First-principles data

Crystal & Case & Theory & Remark & Result \\
\hline
*CH$_3$NC(CH$_2$)N → *CH$_2$CN + *CH$_3$N on the Al-terminated (100) facet of RuAl & - & optB88-vdW//rev-vdW-DF2 & not checked against measurements & reaction energy E$_{rxn}$, non-interacting separate adsorbates 0.82 eV \\
amorphous sp²-BN & reaction B-N + HF → B-F + H-N of one molecule with one B-N bond, one representative bond, d(B–N) = 1.46 Å, forming ∠B–N–B = 121° and 129°, attacked B bound to 3 N, leaving N to 3 B & r2SCAN+rVV10 & this method missed its lab check on reaction energies; the glass is a bond-switching model & E(product) − E(empty glass) − E(free molecule) -0.60 eV \\
a-SiO$_2$ slab with 4.1 surface OH per nm² & reaction O-H* + MoO2Cl2 → O-MoO2Cl* + HCl at a full inhibitor layer of butyltrihydroxysilane (bound by Si(nBu)(OH)3 + H* → SiC4H11O2* + H2O; 2.8 per nm²), slab cell with a surface area of 1.45 nm² & optB88-vdW//r2SCAN+rVV10 & not checked against measurements; one patch of a glass that a learned potential made; the separated products may be too high; the slab has a lower form & reaction energy from the separated reactants to the separated products 0.23 eV \\
the reaction Ir(C2H5)Cl2* → Ir(C2H4)Cl2* + H* on Ir(111) & - & r2SCAN+rVV10//rev-vdW-DF2 & this method puts whole depositions too far uphill & reaction energy E$_{rxn}$, non-interacting separate adsorbates -0.39 eV \\
bare TiN(100) & reaction RuO4 → RuO3* + O* at a full inhibitor layer of trimethoxy(propyl)silane (bound by Si(nPr)(OMe)3 → SiC5H13O2* + CH3O*; 1.7 per nm²), 1.78 nm² cell & rev-vdW-DF2//r2SCAN+rVV10 & not checked against measurements; other bonds change too & reaction energy to the adsorbed products, relative to the separated reactants -10.20 eV \\
clean (111) surface of copper & reaction Hf(NMe2)4 → Hf(NMe2)3* + NMe2* (Hf(NMe2)4 = tetrakis(dimethylamido)hafnium) at a full inhibitor layer of ethanol (bound by EtOH → C2H5O* + ½ H2; 4.7 per nm²), less one molecule per cell,, slab cell with a surface area of 1.48 nm² & optB88-vdW//r2SCAN+rVV10 & not checked against measurements; a product has no bond to the surface, and might desorb; includes a rearrangement of the surface; the inhibitors move aside, over an unknown barrier & reaction energy to the adsorbed products, relative to the separated reactants -1.27 eV \\
SiH$_2$F* dissociation to SiHF* + H* at the (211) surface of rhodium & - & r2SCAN+rVV10//rev-vdW-DF2 & not checked against measurements; a bond is so stretched that an adsorbate may be little more than its pieces; the slab's lower magnetic state isn't used & reaction energy E$_{rxn}$, non-interacting separate adsorbates -0.98 eV \\
BC(a) → B(a) + C(a) step on the Al$_3$Ti(110) slab terminated by Al & - & optB88-vdW//rev-vdW-DF2 & not checked against measurements; the surface itself rearranges & reaction energy E$_{rxn}$, non-interacting separate adsorbates 1.54 eV \\